Simulation summary

Crystal & System & Method & Remark & Result \\
\hline
AlEt3 adsorbed on fluorinated monoclinic HfO2(001), with 7.6 bridging F per nm² & coverage 0.95 per nm², intact & r2SCAN+rVV10 & one of several forms of this termination; the surface is metastable, as it has a lower form & closest bonding distance of adsorbate C to surface Hf 2.52 Å; closest bonding distance of adsorbate H to surface Hf 2.36 Å; closest bonding distance of adsorbate Al to surface O 1.85 Å; largest Al-C bond length change upon adsorption 0.143 Å; largest C-H bond length change upon adsorption 0.018 Å \\
HCHO adsorbed on Hf/N-terminated HfN(100) & - & rev-vdW-DF2 & the program warned about an electronic state & shortest interfacial C–Hf bond, adsorbate C to surface Hf 2.36 Å; shortest interfacial O–Hf bond, adsorbate O to surface Hf 1.96 Å; carbon–hydrogen bond length in the adsorbate 1.11 Å; carbon–oxygen bond length in the adsorbate 1.46 Å \\